Computed values

At the r²SCAN+D3(BJ) level, AlBiCaO4 (space group C2/m) shows a hole mass (harmonic mean over directions) of 3.914 m_e.
At the AK13 level, Pb2Sn4Se5Te (space group P3m1) shows a hole mass (harmonic mean over directions) of 0.125 m_e.